Q: What does r²SCAN give for the trigonal SrRuOsO₆ (112̄0) surface (#149) (5.3 Å thin film)?
A: The ionization energy is 4.33 eV.